First-principles data

r2SCAN meta-GGA predicts that Ni interstitial at the C core of the vacancy-type Frank partial in SiC [P63mc] (4H polytype, b = 1/4[0001], u = ⟨11-20⟩, stacking-fault plane (0001), lowest-energy core model found, linear defect density 1 per 12.3 Å) has a nearest-neighbor distance of Ni in bulk, q = 0 of 1.98 angstrom, a Löwdin partial charge of Ni in the bulk for the 0 charge state of 0.68 e and a relaxation volume in the bulk, charge state 0 of 8.6 Å3.
r2SCAN meta-GGA predicts that amorphous In2O3 with one added Ni atom (q = -1, average of the lowest-energy sites of the cells) (remark: this method missed its lab check; a learned potential made the glass; charge or spin leaves the guest in some cells) has a nearest-neighbour distance from Ni of 1.93 angstrom.